## Co(PF<sub>3</sub>)/Co(0001) adsorption system
rev-vdW-DF2 results
remark: this method missed its lab check; a bond is so stretched that an adsorbate may be little more than its pieces; a ligand is bound by another atom than usual; some starts fell apart, so it may be short-lived
ΔE<sub>form</sub> (ref. Co(s), HF(g), PH<sub>3</sub>(g), H<sub>2</sub>(g)): -1.78 eV

## the aqueous cleavage of the Si-N bond of Si(OH)-NH at a corner of the cage Si4(NH)6, whose other corners bear H (a cluster model of silicon nitride) by H3PO4, 3 further explicit waters, etchant at 1 mol/L, associative path
PBE0-D3(BJ)/SMD//B3LYP-D4 results
remark: this method missed its lab check; ωB97M-V's Si-N barriers are far below those from measured etch rates
ΔG‡(25 °C, largest rise from reactants or any earlier minimum): 20.3 kJ/mol
log10 of the Eyring rate constant per bond (s⁻¹) at 25 °C and 1 M etchant: 9.2

## low-density non-crystalline InGaZnO<sub>4</sub> (mass density 5.53 g/cm³), Zn atom (bonded to 4 O; 3.41 Å from the defect) at interstitial H (charge -1; as H on metal; nearest metals Zn at 1.6 Å, Zn at 1.7 Å, In at 3.2 Å, In at 3.4 Å and Zn at 3.4 Å)
r2SCAN meta-GGA results
remark: not checked against measurements; a learned potential made the glass; usually not the lowest form at this charge; without the cell's charged background, about 0.2 eV higher per unit of positive charge; with the core hole its sign may differ
Zn 1s XPS binding energy shift (initial-state approximation) referenced to the mean of all Zn sites in the defect-free film: 0.14 eV
initial-state ΔBE(Zn 1s) vs. the same atom without the defect: -0.04 eV

## elementary step MoO<sub>2</sub>Br<sub>2</sub>* + * → MoO<sub>2</sub>Br* + Br* on Mo(321)
r2SCAN+rVV10//rev-vdW-DF2 results
remark: the same calculation in rev-vdW-DF2 missed its lab check; it probably has a faster way to split; only an estimate, as no saddle converged
activation energy (E<sub>a</sub>) relative to the adsorbed reactant state: 0.14 eV
transition-state energy relative to the gas-phase reactant: -7.02 eV

## reaction Ru(tmm)(CO)3* → Ru(CH2C(CH)CH2)(CO)3* + H* on Ru(0001) precovered with 3.8 NH per nm², 1.59 nm² cell, tmm: trimethylenemethane
rev-vdW-DF2 results
remark: this method missed its lab check on clean surfaces' barriers
transition-state energy relative to the gas-phase reactant: -2.50 eV
difference in gas-referenced transition-state energy between the covered and clean surfaces (covered − clean): 0.54 eV

## monoclinic (P21/c) HfO<sub>2</sub> where La and Gd occupy 6.25% and 6.25% of the cation sites and compensating vacancies occupy 3.12% of the O sites, fully relaxed, single Hf<sub>28</sub>La<sub>2</sub>Gd<sub>2</sub>O<sub>62</sub> SQS
HSE06 hybrid DFT results
remark: not checked against measurements; 4f levels left out
calculated E<sub>gap</sub> (counting any defect levels): 5.08 eV

## amorphous ternary oxide containing indium and gallium in a mole ratio of 1 to 1, Ga atom (bonded to 4 O; 2.78 Å from the defect) at interstitial H (charge -1; as a hydroxyl; nearest metals Ga at 2.4 Å, Ga at 2.5 Å, Ga at 2.5 Å, Ga at 2.8 Å and In at 2.9 Å)
LAK on r2SCAN geometries results
remark: such values missed their lab check; a learned potential made the glass; it may ionize in a larger cell; metals trap two of the electrons, and in HSE06 such forms are almost never as stable as charge +1; includes a lasting rearrangement of the glass
NQCC C_Q for Ga-71: -25.8 MHz

## a-TiO<sub>2</sub> with an OH site density of 4.1 sites/nm², reaction O-H* + SiMe2(NMe2)2 → O-SiMe2(NMe2)* + HNMe2 (SiMe2(NMe2)2 = bis(dimethylamino)dimethylsilane), cell footprint 1.46 nm²
r2SCAN+rVV10 results
remark: one patch of a glass that a learned potential made; the saddle may be that of another motion
d<sub>TS</sub>(H–N) of the bond formed in the reaction: 1.02 Å
d<sub>TS</sub>(Si–O) of the bond formed in the reaction: 3.04 Å
d<sub>TS</sub>(O–H) of the bond cleaved in the reaction: 2.19 Å
d<sub>TS</sub>(Si–N) of the bond cleaved in the reaction: 1.95 Å
lower bound on ν<sub>imag</sub> of the transition state: 35 cm⁻¹
ZPE correction to the transition-state energy, relative to the separated reactants: 0.25 eV

## HN(CH<sub>3</sub>)<sub>2</sub> on Si-terminated TaSi<sub>2</sub>(10-12)
optB88-vdW//rev-vdW-DF2 results
remark: the same calculation in rev-vdW-DF2 missed its lab check
adsorbate binding energy (negative = attractive): -1.21 eV
formation energy taking CH<sub>4</sub>(g), NH<sub>3</sub>(g) and H<sub>2</sub>(g) as reference states: 0.67 eV

## GaSb, substitutional Hf on the Ga site, at the chemical-potential limit giving the lowest formation energy, Δμ(Hf) = -1.19 eV, Δμ(Ga) = -0.19 eV (elemental references)
r2SCAN+rVV10 with HSE06 band edges results
remark: an unsure finite-size correction; not checked against measurements
ΔE<sub>f</sub>(q = +1) with the Fermi energy at the VBM: 2.03 eV
ΔE<sub>f</sub>(q = 0) with the Fermi energy at the VBM: 2.77 eV
ΔE<sub>f</sub>(q = -1) with the Fermi energy at the VBM: 3.60 eV
ΔE<sub>f</sub>(q = -3) with the Fermi energy at the VBM: 5.94 eV
formation energy with the Fermi level at midgap: 2.47 eV

## the gas-phase reaction Al(N(CH3)2)2Br → Al(N(CH3)2)Br + N(CH3)2
rev-vdW-DF2//PBE0-D3(BJ) results
remark: not checked against measurements
reaction enthalpy Δ<sub>r</sub>H at T = 298 K: 348.4 kJ/mol

## cubic Ir in Fm-3m, No. 225, free-standing (100) nanofilm (thickness 1.73 nm), 9-atomic-layer-thick film
RPBE on rescaled r2SCAN geometries results
remark: not checked against measurements
per-atom excess energy E<sub>exc</sub> vs. bulk (0 K): 0.273 eV/atom
excess energy per unit nominal surface area at 0 K: 2.61 J/m^2